{"compound": "Pd8SnSi2", "space_group": "C2/m", "method": "r2SCAN", "unscreened plasma energy of free electrons [eV]": 5.16, "least unscreened plasma energy over polarisations [eV]": 4.08, "plasmonic quality −ε1/ε2 at 633 nm": 0.21, "sunlight absorbed by an opaque piece [%]": 38, "daylight through a 10 nm film [%]": 27, "width of hyperbolic range [eV]": 0.00}
{"compound": "Ti3AuO", "space_group": "Pm-3m", "method": "r2SCAN", "unscreened plasma energy of free electrons [eV]": 3.71, "lowest plasmon [eV]": 13.56, "sunlight absorbed by an opaque piece [%]": 43, "daylight through a 10 nm film [%]": 20, "mean interband ε2 from 800 to 2500 nm": 35}
{"compound": "tetragonal Zr₄AlGe₇", "space_group": "I4̄m2, #119", "method": "r2SCAN", "unscreened plasma energy of free electrons [eV]": 2.71, "least unscreened plasma energy over polarisations [eV]": 1.83, "lowest plasmon [eV]": 17.69, "sunlight absorbed by an opaque piece [%]": 43, "daylight through a 10 nm film [%]": 16, "width of hyperbolic range [eV]": 0.00}
{"compound": "cubic TiTcBe₄", "space_group": "F4̄3m, #216", "method": "r2SCAN", "unscreened plasma energy of free electrons [eV]": 2.92, "lowest plasmon [eV]": 8.65, "sunlight absorbed by an opaque piece [%]": 47, "daylight through a 10 nm film [%]": 12, "mean interband ε2 from 800 to 2500 nm": 22}
{"compound": "monoclinic La₆AsSe₃S₂", "space_group": "C2/m, #12", "method": "r²SCAN+rVV10", "unscreened plasma energy of free electrons [eV]": 3.72, "least unscreened plasma energy over polarisations [eV]": 3.07, "lowest plasmon [eV]": 1.94, "width of clear window above plasmon [eV]": 0.00, "sunlight absorbed by an opaque piece [%]": 48, "daylight through a 10 nm film [%]": 76}
{"compound": "Pd3InAl2", "space_group": "P4/mmm", "method": "r2SCAN", "unscreened plasma energy of free electrons [eV]": 7.24, "least unscreened plasma energy over polarisations [eV]": 5.80, "lowest plasmon [eV]": 15.22, "plasmonic quality −ε1/ε2 at 633 nm": 1.1, "sunlight absorbed by an opaque piece [%]": 31, "daylight through a 10 nm film [%]": 52}
{"compound": "tetragonal AgSn₄Te₅", "space_group": "I4/mmm, #139", "method": "r²SCAN+rVV10", "unscreened plasma energy of free electrons [eV]": 3.44, "least unscreened plasma energy over polarisations [eV]": 3.31, "lowest plasmon [eV]": 14.88, "plasmonic quality −ε1/ε2 at 633 nm": 0.09, "sunlight absorbed by an opaque piece [%]": 37, "daylight through a 10 nm film [%]": 12}
{"compound": "Sc3Ir5Si2", "space_group": "P4/mbm", "method": "r2SCAN", "unscreened plasma energy of free electrons [eV]": 4.53, "least unscreened plasma energy over polarisations [eV]": 1.45, "lowest plasmon [eV]": 19.22, "sunlight absorbed by an opaque piece [%]": 43, "daylight through a 10 nm film [%]": 28, "width of hyperbolic range [eV]": 0.80}
{"compound": "hexagonal ZrBeGe", "space_group": "P6₃/mmc, #194", "method": "r2SCAN", "unscreened plasma energy of free electrons [eV]": 2.57, "lowest plasmon [eV]": 17.97, "sunlight absorbed by an opaque piece [%]": 46, "daylight through a 10 nm film [%]": 24, "width of hyperbolic range [eV]": 0.00, "mean interband ε2 from 800 to 2500 nm": 35}
{"compound": "cubic NiCd", "space_group": "Fd3̄m, #227", "method": "r2SCAN", "unscreened plasma energy of free electrons [eV]": 4.63, "lowest plasmon [eV]": 9.90, "plasmonic quality −ε1/ε2 at 633 nm": 0.63, "sunlight absorbed by an opaque piece [%]": 32, "daylight through a 10 nm film [%]": 28, "mean interband ε2 from 800 to 2500 nm": 36}
{"compound": "orthorhombic Sr₄Ag₃Ga", "space_group": "Pmm2, #25", "method": "r2SCAN", "unscreened plasma energy of free electrons [eV]": 3.09, "least unscreened plasma energy over polarisations [eV]": 2.36, "lowest plasmon [eV]": 8.07, "plasmonic quality −ε1/ε2 at 633 nm": 0.72, "sunlight absorbed by an opaque piece [%]": 36, "daylight through a 10 nm film [%]": 46}
{"compound": "rhombohedral PdPt₂Au", "space_group": "R3̄m, #166", "method": "r2SCAN", "unscreened plasma energy of free electrons [eV]": 6.56, "least unscreened plasma energy over polarisations [eV]": 5.48, "plasmonic quality −ε1/ε2 at 633 nm": 0.85, "sunlight absorbed by an opaque piece [%]": 25, "daylight through a 10 nm film [%]": 22, "width of hyperbolic range [eV]": 0.00}
{"compound": "PtB", "space_group": "I4/mmm", "method": "r2SCAN", "unscreened plasma energy of free electrons [eV]": 3.56, "least unscreened plasma energy over polarisations [eV]": 2.52, "lowest plasmon [eV]": 17.89, "sunlight absorbed by an opaque piece [%]": 57, "daylight through a 10 nm film [%]": 32, "width of hyperbolic range [eV]": 0.00}
{"compound": "tetragonal Mg₄Ag₄Zn₃", "space_group": "I4/mmm, #139", "method": "r2SCAN", "unscreened plasma energy of free electrons [eV]": 7.27, "least unscreened plasma energy over polarisations [eV]": 6.56, "lowest plasmon [eV]": 9.63, "plasmonic quality −ε1/ε2 at 633 nm": 0.83, "sunlight absorbed by an opaque piece [%]": 20, "daylight through a 10 nm film [%]": 20}
{"compound": "orthorhombic CuSbSe₃", "space_group": "Cmc2₁, #36", "method": "r²SCAN+rVV10", "unscreened plasma energy of free electrons [eV]": 2.32, "least unscreened plasma energy over polarisations [eV]": 1.51, "lowest plasmon [eV]": 18.21, "sunlight absorbed by an opaque piece [%]": 58, "daylight through a 10 nm film [%]": 55, "width of hyperbolic range [eV]": 0.00}
{"compound": "trigonal ScHf₃C₂Se₂", "space_group": "P3m1, #156", "method": "r2SCAN", "unscreened plasma energy of free electrons [eV]": 3.16, "least unscreened plasma energy over polarisations [eV]": 1.98, "lowest plasmon [eV]": 20.26, "sunlight absorbed by an opaque piece [%]": 54, "daylight through a 10 nm film [%]": 43, "width of hyperbolic range [eV]": 0.00}
{"compound": "rhombohedral Sc₄Rh₂Zn", "space_group": "R3̄m, #166", "method": "r2SCAN", "unscreened plasma energy of free electrons [eV]": 3.74, "least unscreened plasma energy over polarisations [eV]": 3.60, "lowest plasmon [eV]": 12.64, "plasmonic quality −ε1/ε2 at 633 nm": 0.21, "sunlight absorbed by an opaque piece [%]": 47, "daylight through a 10 nm film [%]": 38}
{"compound": "Sr3Au2In3", "space_group": "Cmcm", "method": "r2SCAN", "unscreened plasma energy of free electrons [eV]": 2.99, "least unscreened plasma energy over polarisations [eV]": 2.14, "lowest plasmon [eV]": 10.20, "plasmonic quality −ε1/ε2 at 633 nm": 0.33, "sunlight absorbed by an opaque piece [%]": 41, "daylight through a 10 nm film [%]": 33}
{"compound": "orthorhombic Y₂NiPdGa₄", "space_group": "Amm2, #38", "method": "r2SCAN", "unscreened plasma energy of free electrons [eV]": 3.98, "least unscreened plasma energy over polarisations [eV]": 3.32, "lowest plasmon [eV]": 14.09, "plasmonic quality −ε1/ε2 at 633 nm": 0.09, "sunlight absorbed by an opaque piece [%]": 44, "daylight through a 10 nm film [%]": 25}
{"compound": "monoclinic Y₆C₂NSe₃", "space_group": "C2/m, #12", "method": "r2SCAN", "unscreened plasma energy of free electrons [eV]": 3.18, "least unscreened plasma energy over polarisations [eV]": 2.80, "lowest plasmon [eV]": 1.13, "width of clear window above plasmon [eV]": 0.49, "sunlight absorbed by an opaque piece [%]": 68, "daylight through a 10 nm film [%]": 52}
{"compound": "monoclinic ZnGa₄Al", "space_group": "C2/c, #15", "method": "r2SCAN", "unscreened plasma energy of free electrons [eV]": 9.18, "least unscreened plasma energy over polarisations [eV]": 8.47, "lowest plasmon [eV]": 13.85, "plasmonic quality −ε1/ε2 at 633 nm": 1.8, "sunlight absorbed by an opaque piece [%]": 12, "daylight through a 10 nm film [%]": 9}
{"compound": "cubic CrMnRhGe", "space_group": "F4̄3m, #216", "method": "r2SCAN", "unscreened plasma energy of free electrons [eV]": 3.24, "lowest plasmon [eV]": 18.91, "sunlight absorbed by an opaque piece [%]": 54, "daylight through a 10 nm film [%]": 25, "mean interband ε2 from 800 to 2500 nm": 16}
{"compound": "orthorhombic BaRhGa₂", "space_group": "Cmcm, #63", "method": "r2SCAN", "unscreened plasma energy of free electrons [eV]": 3.85, "least unscreened plasma energy over polarisations [eV]": 2.67, "lowest plasmon [eV]": 11.29, "plasmonic quality −ε1/ε2 at 633 nm": 0.52, "sunlight absorbed by an opaque piece [%]": 41, "daylight through a 10 nm film [%]": 42}
{"compound": "Mg3Bi", "space_group": "P63/mmc", "method": "r2SCAN", "unscreened plasma energy of free electrons [eV]": 5.91, "least unscreened plasma energy over polarisations [eV]": 5.35, "lowest plasmon [eV]": 11.89, "plasmonic quality −ε1/ε2 at 633 nm": 0.60, "sunlight absorbed by an opaque piece [%]": 26, "daylight through a 10 nm film [%]": 17}